| Crystal | Symmetry | System | Functional | Result |
|---|---|---|---|---|
| chalcopyrite AgGaSe2 | I-42d | on the lattice of NaGaSe2 | PBEsol | mean distance to the closest neighbouring atom 2.564 Å; mean bond length between the Ag site and its 4 nearest neighbours 2.790 Å |
| SrCaTa2O6 | Amm2 | on the lattice of SrCaRu2O6 | PBEsol | mean distance to the closest neighbouring atom 2.084 Å; mean bond length between the Ta site and its 6 nearest neighbours 2.035 Å |
| ordered GaInSe0.5Te2.5 | - | two-dimensional crystal | PBEsol | mean distance to the closest neighbouring atom 2.650 Å; geometric thickness (center to center of the outermost atoms) 6.919 Å; a-axis lattice constant 4.182 Å; cell parameter along the b axis 7.233 Å; mean bond length between the Ga site and its 6 nearest neighbours 3.149 Å |
| GeScSbTe4 | - | sheet | PBEsol | mean distance to the closest neighbouring atom 2.879 Å; geometric thickness (center to center of the outermost atoms) 10.66 Å; a-axis lattice constant 4.149 Å; mean bond length between the Sc site and its 6 nearest neighbours 2.923 Å |